hydroxylated anatase TiO2(001), with 4.7 terminal OH per nm², after adsorbing 4.7 HF per nm², 1.28 nm² cell by r2SCAN+rVV10 (remark: a rebuilt layer, which a real surface needn't reach) => mean Bader charge before the modification (surface O bonded to 1 H of the added atoms) -1.16 e, mean Bader charge after the modification (surface O bonded to 1 H of the added atoms) -1.21 e, mean length of the intact back bonds to Ti before the modification (surface O bonded to 1 H of the added atoms) 1.796 Å, mean length of the intact back bonds to Ti after the modification (surface O bonded to 1 H of the added atoms) 1.838 Å
Cl adsorbed on clean NiAl(110), coverage 13.0 nm⁻², 0.92 nm² supercell by r2SCAN+rVV10 (remark: a rebuilt layer, which a real surface needn't reach) => mean Bader charge before the modification (surface Al bonded to 1 Cl of the added atoms) 1.51 e, mean Bader charge after the modification (surface Al bonded to 1 Cl of the added atoms) 1.89 e, mean length of the intact back bonds to Ni before the modification (surface Al bonded to 1 Cl of the added atoms) 2.509 Å, mean length of the intact back bonds to Ni after the modification (surface Al bonded to 1 Cl of the added atoms) 2.488 Å
AlN(10-10), with one NH2 on each top Al and one H on each top N, after adsorbing 8.6 HCl per nm², 0.93 nm² supercell by r2SCAN+rVV10 => mean Bader charge before the modification (lifted surface N bonded to 2 H of the added atoms) -1.55 e, mean Bader charge after the modification (lifted surface N bonded to 2 H of the added atoms) -1.14 e
Si(111), with one H on each top Si atom, after adsorbing 2.6 HCl per nm², 1.15 nm² cell by r2SCAN+rVV10 (remark: a rebuilt layer, which a real surface needn't reach) => mean Bader charge before the modification (surface Si bonded to 1 H of the added atoms) -0.01 e, mean Bader charge after the modification (surface Si bonded to 1 H of the added atoms) 0.65 e, mean length of the intact back bonds to Si before the modification (surface Si bonded to 1 H of the added atoms) 2.351 Å, mean length of the intact back bonds to Si after the modification (surface Si bonded to 1 H of the added atoms) 2.338 Å
Cl adsorbed on clean GaAs(110), coverage 8.9 nm⁻², 1.35 nm² supercell by r2SCAN+rVV10 (remark: a rebuilt layer, which a real surface needn't reach) => mean Bader charge before the modification (surface Ga bonded to 1 Cl of the added atoms) 0.72 e, mean Bader charge after the modification (surface Ga bonded to 1 Cl of the added atoms) 0.86 e, mean length of the intact back bonds to As before the modification (surface Ga bonded to 1 Cl of the added atoms) 2.454 Å, mean length of the intact back bonds to As after the modification (surface Ga bonded to 1 Cl of the added atoms) 2.437 Å
initially bare amorphous HfO2, after adsorbing 10.0 HF per nm², 1.20 nm² cell by r2SCAN+rVV10 (remark: a rebuilt layer, which a real surface needn't reach; one patch of a glass that a learned potential made) => mean Bader charge before the modification (lifted surface Hf bonded to 6 F of the added atoms) 2.66 e, mean Bader charge after the modification (lifted surface Hf bonded to 6 F of the added atoms) 2.88 e, mean length of the intact back bonds to O before the modification (lifted surface Hf bonded to 6 F of the added atoms) 2.004 Å, mean length of the intact back bonds to O after the modification (lifted surface Hf bonded to 6 F of the added atoms) 2.192 Å
F/Cu(111) with 6.1 F atoms nm⁻² adsorbed on the originally clean surface, 0.66 nm² supercell by r2SCAN+rVV10 => mean Bader charge before the modification (surface Cu bonded to 1 F of the added atoms) -0.03 e, mean Bader charge after the modification (surface Cu bonded to 1 F of the added atoms) 0.21 e, mean length of the intact back bonds to Cu before the modification (surface Cu bonded to 1 F of the added atoms) 2.513 Å, mean length of the intact back bonds to Cu after the modification (surface Cu bonded to 1 F of the added atoms) 2.508 Å
initially bare rutile SnO2(110), after adsorbing 3.1 HCl per nm², 1.29 nm² cell by r2SCAN+rVV10 (remark: sensitive to the slab's thickness) => mean Bader charge before the modification (surface O bonded to 1 H of the added atoms) -1.22 e, mean Bader charge after the modification (surface O bonded to 1 H of the added atoms) -1.26 e, mean length of the intact back bonds to Sn before the modification (surface O bonded to 1 H of the added atoms) 1.978 Å, mean length of the intact back bonds to Sn after the modification (surface O bonded to 1 H of the added atoms) 2.106 Å
initially clean α-Al$_2$O$_3$(0001) after 1:2 replacement of oxygen by bromine (5.1 O nm⁻² replaced), 1.37 nm² supercell by r2SCAN+rVV10 (remark: a rebuilt layer, which a real surface needn't reach) => mean Bader charge before the modification (surface Al bonded to 1 Br of the added atoms) 2.57 e, mean Bader charge after the modification (surface Al bonded to 1 Br of the added atoms) 2.55 e, mean length of the intact back bonds to O before the modification (surface Al bonded to 1 Br of the added atoms) 1.824 Å, mean length of the intact back bonds to O after the modification (surface Al bonded to 1 Br of the added atoms) 1.856 Å
HF/SiO$_2$(0001) (α-quartz, 4.9 molecules nm⁻² adsorbed on the clean siloxane-bridged surface), 1.44 nm² supercell by r2SCAN+rVV10 (remark: a rebuilt layer, which a real surface needn't reach) => mean Bader charge before the modification (surface O bonded to 1 H of the added atoms) -1.67 e, mean Bader charge after the modification (surface O bonded to 1 H of the added atoms) -1.46 e, mean length of the intact back bonds to Si before the modification (surface O bonded to 1 H of the added atoms) 1.612 Å, mean length of the intact back bonds to Si after the modification (surface O bonded to 1 H of the added atoms) 1.623 Å
HCl-treated bixbyite In$_2$O$_3$(111) (bare before treatment, 6.8 HCl/nm² adsorbed), 1.78 nm² supercell by r2SCAN+rVV10 (remark: a rebuilt layer, which a real surface needn't reach) => mean Bader charge before the modification (surface O bonded to 1 H of the added atoms) -1.26 e, mean Bader charge after the modification (surface O bonded to 1 H of the added atoms) -1.28 e, mean length of the intact back bonds to In before the modification (surface O bonded to 1 H of the added atoms) 2.152 Å, mean length of the intact back bonds to In after the modification (surface O bonded to 1 H of the added atoms) 2.209 Å
clean p(2×2)-reconstructed Ge(100) surface with asymmetric (buckled) dimers after uptake of 0.8 HBr/nm², 1.28 nm² supercell by r2SCAN+rVV10 => mean Bader charge before the modification (surface Ge bonded to 1 Br of the added atoms) 0.10 e, mean Bader charge after the modification (surface Ge bonded to 1 Br of the added atoms) 0.35 e, mean length of the intact back bonds to Ge before the modification (surface Ge bonded to 1 Br of the added atoms) 2.530 Å, mean length of the intact back bonds to Ge after the modification (surface Ge bonded to 1 Br of the added atoms) 2.476 Å
rearranged form of bare C54-TiSi2(001), after adsorbing 15.3 Cl per nm², 1.57 nm² supercell by r2SCAN+rVV10 (remark: a rebuilt layer, which a real surface needn't reach) => mean Bader charge before the modification (lifted surface Si bonded to 3 Cl of the added atoms) -0.49 e, mean Bader charge after the modification (lifted surface Si bonded to 3 Cl of the added atoms) 2.10 e
m-ZrO$_2$($\bar{1}$11), clean before modification, with 6.8 O nm⁻² converted to 2 Cl each, 1.33 nm² supercell by r2SCAN+rVV10 (remark: a rebuilt layer, which a real surface needn't reach) => mean Bader charge before the modification (lifted surface Zr bonded to 6 Cl of the added atoms) 2.65 e, mean Bader charge after the modification (lifted surface Zr bonded to 6 Cl of the added atoms) 2.41 e
initially bare InP(110) surface at HCl coverage of 2.0 nm⁻², 1.47 nm² supercell by r2SCAN+rVV10 => mean Bader charge before the modification (surface P bonded to 1 H of the added atoms) -0.82 e, mean Bader charge after the modification (surface P bonded to 1 H of the added atoms) -0.14 e, mean length of the intact back bonds to In before the modification (surface P bonded to 1 H of the added atoms) 2.528 Å, mean length of the intact back bonds to In after the modification (surface P bonded to 1 H of the added atoms) 2.563 Å
S/Mo(110) with 3.6 S atoms nm⁻² adsorbed on the originally clean surface, 0.84 nm² supercell by r2SCAN+rVV10 => mean Bader charge before the modification (surface Mo bonded to 1 S of the added atoms) -0.07 e, mean Bader charge after the modification (surface Mo bonded to 1 S of the added atoms) 0.16 e, mean length of the intact back bonds to Mo before the modification (surface Mo bonded to 1 S of the added atoms) 2.695 Å, mean length of the intact back bonds to Mo after the modification (surface Mo bonded to 1 S of the added atoms) 2.707 Å
O/W(110) with 7.1 O atoms nm⁻² adsorbed on the originally clean surface, 0.85 nm² supercell by r2SCAN+rVV10 => mean Bader charge before the modification (surface W bonded to 1 O of the added atoms) -0.07 e, mean Bader charge after the modification (surface W bonded to 1 O of the added atoms) 0.37 e, mean length of the intact back bonds to W before the modification (surface W bonded to 1 O of the added atoms) 2.717 Å, mean length of the intact back bonds to W after the modification (surface W bonded to 1 O of the added atoms) 2.725 Å
InGaZnO$_4$ (amorphous, initially bare) after HF adsorption to a surface coverage of 0.9 per square nanometer, 1.16 nm² supercell by r2SCAN+rVV10 (remark: one patch of a glass that a learned potential made) => mean Bader charge before the modification (surface In bonded to 1 F of the added atoms) 1.92 e, mean Bader charge after the modification (surface In bonded to 1 F of the added atoms) 2.00 e, mean length of the intact back bonds to O before the modification (surface In bonded to 1 F of the added atoms) 2.092 Å, mean length of the intact back bonds to O after the modification (surface In bonded to 1 F of the added atoms) 2.139 Å
S adsorbed on clean RuAl(110), coverage 1.0 nm⁻², 1.00 nm² supercell by r2SCAN+rVV10 (remark: r2SCAN+rVV10's magnetism here may be an artefact) => mean Bader charge before the modification (surface Al bonded to 1 S of the added atoms) 1.72 e, mean Bader charge after the modification (surface Al bonded to 1 S of the added atoms) 1.99 e, mean length of the intact back bonds to Ru before the modification (surface Al bonded to 1 S of the added atoms) 2.574 Å, mean length of the intact back bonds to Ru after the modification (surface Al bonded to 1 S of the added atoms) 2.595 Å
HF-adsorbed β-Si$_3$N$_4$(0001) (1.3 HF per nm², starting termination 6.0 F and 6.0 NH per nm²), 1.50 nm² supercell by r2SCAN+rVV10 (remark: a rebuilt layer, which a real surface needn't reach) => mean Bader charge before the modification (surface Si bonded to 1 F of the added atoms) 3.22 e, mean Bader charge after the modification (surface Si bonded to 1 F of the added atoms) 3.26 e, mean length of the intact back bonds to N before the modification (surface Si bonded to 1 F of the added atoms) 1.737 Å, mean length of the intact back bonds to N after the modification (surface Si bonded to 1 F of the added atoms) 1.716 Å
5.5 HF per nm² adsorbed on hydroxylated wurtzite ZnO(0001) with 5.6 bridging OH per nm², 1.08 nm² supercell by r2SCAN+rVV10 (remark: a rebuilt layer, which a real surface needn't reach; the polar slab has an unscreened field) => mean Bader charge before the modification (surface Zn bonded to 1 F of the added atoms) 1.30 e, mean Bader charge after the modification (surface Zn bonded to 1 F of the added atoms) 1.33 e, mean length of the intact back bonds to O before the modification (surface Zn bonded to 1 F of the added atoms) 1.972 Å, mean length of the intact back bonds to O after the modification (surface Zn bonded to 1 F of the added atoms) 1.971 Å
HCl-treated bixbyite Y$_2$O$_3$(111) (bare before treatment, 6.2 HCl/nm² adsorbed), 1.94 nm² supercell by r2SCAN+rVV10 (remark: a rebuilt layer, which a real surface needn't reach) => mean Bader charge before the modification (surface Y bonded to 1 Cl of the added atoms) 2.20 e, mean Bader charge after the modification (surface Y bonded to 1 Cl of the added atoms) 2.24 e, mean length of the intact back bonds to O before the modification (surface Y bonded to 1 Cl of the added atoms) 2.281 Å, mean length of the intact back bonds to O after the modification (surface Y bonded to 1 Cl of the added atoms) 2.321 Å
O/Al(100) with 12.6 O atoms nm⁻² adsorbed on the originally clean surface, 1.27 nm² supercell by r2SCAN+rVV10 (remark: a rebuilt layer, which a real surface needn't reach) => mean Bader charge before the modification (surface Al bonded to 2 O of the added atoms) 0.00 e, mean Bader charge after the modification (surface Al bonded to 2 O of the added atoms) 1.49 e, mean length of the intact back bonds to Al before the modification (surface Al bonded to 2 O of the added atoms) 2.831 Å, mean length of the intact back bonds to Al after the modification (surface Al bonded to 2 O of the added atoms) 2.921 Å
initially bare MgO(100) surface at HBr coverage of 8.5 nm⁻², 1.41 nm² supercell by r2SCAN+rVV10 (remark: a rebuilt layer, which a real surface needn't reach) => mean Bader charge before the modification (surface O bonded to 1 H of the added atoms) -1.74 e, mean Bader charge after the modification (surface O bonded to 1 H of the added atoms) -1.49 e, mean length of the intact back bonds to Mg before the modification (surface O bonded to 1 H of the added atoms) 2.104 Å, mean length of the intact back bonds to Mg after the modification (surface O bonded to 1 H of the added atoms) 2.108 Å
HF-modified α-MoO$_3$(010) (5.4 molecules/nm² adsorbed on the bare surface), 1.29 nm² supercell by r2SCAN+rVV10 (remark: a rebuilt layer, which a real surface needn't reach; the slab may be too thin) => mean Bader charge before the modification (surface O bonded to 1 H of the added atoms) -1.05 e, mean Bader charge after the modification (surface O bonded to 1 H of the added atoms) -1.15 e, mean length of the intact back bonds to Mo before the modification (surface O bonded to 1 H of the added atoms) 1.844 Å, mean length of the intact back bonds to Mo after the modification (surface O bonded to 1 H of the added atoms) 1.890 Å
4H-SiC(0001), with one H on each top Si atom, after adsorbing 6.1 HCl per nm², 0.98 nm² supercell by r2SCAN+rVV10 (remark: a rebuilt layer, which a real surface needn't reach; on the hexagonally stacked one of this polytype's two terraces) => mean Bader charge before the modification (lifted surface C bonded to 1 H of the added atoms) -2.89 e, mean Bader charge after the modification (lifted surface C bonded to 1 H of the added atoms) -1.50 e, mean length of the intact back bonds to Si before the modification (lifted surface C bonded to 1 H of the added atoms) 1.879 Å, mean length of the intact back bonds to Si after the modification (lifted surface C bonded to 1 H of the added atoms) 1.866 Å
initially bare cubic TaN(100), after adsorbing 7.8 F per nm², 0.77 nm² cell by r2SCAN+rVV10 (remark: r2SCAN+rVV10's magnetism here may be an artefact; the starting surface has a lower form) => mean Bader charge before the modification (surface Ta bonded to 1 F of the added atoms) 1.90 e, mean Bader charge after the modification (surface Ta bonded to 1 F of the added atoms) 2.39 e, mean length of the intact back bonds to N before the modification (surface Ta bonded to 1 F of the added atoms) 2.189 Å, mean length of the intact back bonds to N after the modification (surface Ta bonded to 1 F of the added atoms) 2.207 Å
N/Ir(111) with 11.8 N atoms nm⁻² adsorbed on the originally clean surface, 0.76 nm² supercell by r2SCAN+rVV10 => mean Bader charge before the modification (surface Ir bonded to 2 N of the added atoms) -0.07 e, mean Bader charge after the modification (surface Ir bonded to 2 N of the added atoms) 0.48 e, mean length of the intact back bonds to Ir before the modification (surface Ir bonded to 2 N of the added atoms) 2.699 Å, mean length of the intact back bonds to Ir after the modification (surface Ir bonded to 2 N of the added atoms) 2.743 Å
diamond(100) slab with F surface coverage of 7.9 atoms per square nanometre, built from the bare (2×1) surface with symmetric dimers, 1.01 nm² supercell by r2SCAN+rVV10 (remark: r2SCAN+rVV10's magnetism here may be an artefact) => mean Bader charge before the modification (surface C bonded to 1 F of the added atoms) -0.04 e, mean Bader charge after the modification (surface C bonded to 1 F of the added atoms) 0.64 e, mean length of the intact back bonds to C before the modification (surface C bonded to 1 F of the added atoms) 1.469 Å, mean length of the intact back bonds to C after the modification (surface C bonded to 1 F of the added atoms) 1.561 Å
Br/Pt(111) with 7.5 Br atoms nm⁻² adsorbed on the originally clean surface, 0.80 nm² supercell by r2SCAN+rVV10 (remark: a rebuilt layer, which a real surface needn't reach; r2SCAN+rVV10's magnetism here may be an artefact) => mean Bader charge before the modification (surface Pt bonded to 1 Br of the added atoms) -0.05 e, mean Bader charge after the modification (surface Pt bonded to 1 Br of the added atoms) 0.06 e, mean length of the intact back bonds to Pt before the modification (surface Pt bonded to 1 Br of the added atoms) 2.783 Å, mean length of the intact back bonds to Pt after the modification (surface Pt bonded to 1 Br of the added atoms) 2.771 Å
rearranged form of fluorinated β-Ga2O3(010), with terminal F and bridging F, after replacing 0.7 O per nm² by 2 F each, 1.37 nm² supercell by r2SCAN+rVV10 => mean Bader charge before the modification (surface Ga bonded to 1 F of the added atoms) 2.06 e, mean Bader charge after the modification (surface Ga bonded to 1 F of the added atoms) 2.09 e, mean length of the intact back bonds to F, O before the modification (surface Ga bonded to 1 F of the added atoms) 1.936 Å, mean length of the intact back bonds to F, O after the modification (surface Ga bonded to 1 F of the added atoms) 1.961 Å